| compound | space group | case | method | remark | magnetic moment [μB/atom] |
|---|---|---|---|---|---|
| Ni3Co3FeMn | #99 | - | PBEsol | - | 1.5 |
| tetragonal rutile VO2 | - | +1% [100] uniaxial strain | LDA | - | 0.3 |
| CrMoW3N5 | #156 | +0.5% [0001] uniaxial strain | PBEsol | doubtful | 0.1 |
| SnFeBa2O6 | #225 | - | PBE | - | 0.4 |
| NbV2TiO8 | #6 | - | rVV10+U | - | 0.2 |
| Ni6FeMn | #123 | - | LDA | - | 1.2 |
| TaNiP2 | #62 | - | PBE | - | 0.0 |
| ordered FeSe0.5Te0.5 | #129 | uniaxial ε_[110] = +3%, ε⊥ = 0 | PBE+D3(BJ) | - | 0.9 |
| AlNiFeRu | #216 | uniaxial ε_[111] = +1.6%, ε⊥ = 0 | PBE | - | 1.0 |
| NiLi3Rb2O4 | #72 | - | r2SCAN | - | 0.0 |
| TaMn2 | P63/mmc | - | PBE | doubtful | 0.0 |
| CrFeSi2 | #4 | -1.5% [100] uniaxial strain | PBEsol | - | 0.1 |
| hexagonal MnNiGe | P63/mmc | -3% biaxial strain in the (0001) plane | r2SCAN | - | 1.2 |
| B2 HfCo | #221 | - | PBE | not the ground state; doubtful | 0.4 |
| MoWV2Te8 | #156 | (0001)-plane biaxial strain: -1% | PBE | - | 0.2 |
| HfZrCrN3 | #107 | - | PBEsol | - | 0.4 |
| InSbNi2O6 | R3 | -2% biaxial strain in the (0001) plane | PBE+U | - | 0.0 |
| NiCo2Mo | #25 | constrained to the MnCo2Ni lattice | PBEsol | - | 0.4 |
| Fe8NbHf3 | #156 | +1.6% [0001] uniaxial strain | LAK | - | 1.3 |
| CrGaS2Cl2 | - | sheet, on the lattice of CrGaS2Br2 | PBEsol+U | - | 0.5 |
| In2CuCo | #123 | - | LDA | not the ground state | 0.1 |
| MoIrO4 | #65 | - | PW91 | not the ground state | 0.2 |
| Ti3CoNa2O8 | #146 | - | PBE+U | - | 0.0 |
| IrCo2 | Immm | - | revPBE | - | 0.0 |